First-principles data

Within r²SCAN with HSE06 band edges, Cl_O in orthorhombic BaSbO2Cl (Cmcm) (at the allowed chemical potentials that minimize its formation energy) is found to have a midgap formation energy of 2.37 eV.

Within hybrid DFT (HSE06), Be_Ga–V_As in cubic GaAs (remark: the host may rearrange around Be_Ga–v_As(-2); v_As can rearrange into a lower defect) is found to have a binding energy Eb (> 0 is attractive) for Be_Ga^{-} + V_As^{-} → (Be_Ga-V_As)^{2-} of -0.15 eV.

The (10-11) surface of MnPtF6 (R-3) (ending in half a plane of Mn over F) was studied in r²SCAN+U, where its calculated electronic band gap of the surface equals 2.27 eV.

O vacancy in Mg3(BO3)2 (Pnnm) (site 8h at 0.2 0.7 0.36) was studied in r²SCAN with HSE06 band edges, where its zero-phonon transition energy for electron capture by the q = +1 defect equals 3.67 eV, its Franck–Condon relaxation energy on electron trapping by the +1 charge state equals 2.44 eV, its average phonon energy for electron capture in charge state +1 equals 60 meV, its S (Huang–Rhys, lower bound) for e⁻ capture at q = +1 equals 40.8, its classical barrier for electron capture by multiphonon emission at a center of charge +1 equals 0.16 eV and its PL band maximum ħω_max for radiative capture of a CBM electron in charge state +1 equals 1.23 eV.

V_B in tetragonal Ag2InBSe4 (I-4) was studied in hybrid DFT (HSE06), where its (2−/3−) level relative to the valence band maximum equals 1.18 eV and its (2−/3−) level's depth below the conduction band minimum equals 0.33 eV.

Within DFT (r2SCAN), a (0001)-oriented L1₁-ordered PtCu surface (Pt termination above Cu and, on the other side, Cu termination above Pt) is found to have a mean specific surface energy of 1.71 J m-2 and a directionally averaged mean tensile surface stress f of 3.5 N/m.

Within r²SCAN with HSE06 band edges, Mg_Al in orthorhombic MgAl2S4 (Pnma) (crystallographic site 4a located at 0, 0, 0) (remark: further charges may be stable) is found to have a photoluminescence linewidth at 300 K for recombination of a conduction-band electron with the defect in charge state 0 of 0.46 eV.

Interstitial Li in La2S3 (Pnma) (in the growth that favours it most) was studied in r²SCAN+rVV10 with HSE06 band edges (remark: Its formation energy is below zero at every Fermi level, so either the crystal takes up this defect in bulk, or a competing phase that would limit it isn't listed), where its midgap formation energy equals -1.24 eV.

Te on Cd's site in HgCd7Te8 (F-43m) (site 24g at 0.0 0.25 0.25) was studied in r²SCAN+rVV10 with HSE06 band edges (remark: further charges may be stable), where its photoluminescence linewidth at 300 K for recombination of a conduction-band electron with the defect in charge state +1 equals 0.31 eV.

a (10-11)-oriented hexagonal YCo4B surface (P6/mmm) (half a plane of Y termination above Co) was studied in DFT (r2SCAN), where its directionally averaged tensile surface stress equals 0.9 N/m.

Within r²SCAN+rVV10 with HSE06 band edges, Li_i in monoclinic AlICl6 (P21) (in equilibrium with the competing phases the host would decompose into) (remark: further charges may be stable) is found to have a midgap formation energy of 1.30 eV.

a (100)-oriented monoclinic V3O7 surface (C2/c) (O termination above O and VO) was studied in r²SCAN+U, where its V magnetic moment (topmost sites, within atomic spheres) equals 0.70 μB.

hexagonal NiNb3S6 (P6322) was studied in DFT (r2SCAN), where its ΔEf equals -1.19 eV atom⁻¹.

orthorhombic GaTeI (Pmn21) was studied in hybrid DFT (HSE06), where its calculated bandgap in the monolayer limit equals 2.54 eV.

The (100) surface of Ag3In2(PO4)3 (C2/c) (ending in O over O and Ag3P, from the bulk band edges) was studied in DFT (r2SCAN), where its electron affinity (EA) equals 4.41 eV.

Within DFT (r2SCAN), a (20-1)-oriented monoclinic Hf5S8 surface (C2/m) (half a plane of Hf termination above 4 S) is found to have a directionally averaged tensile surface stress of -0.7 N/m.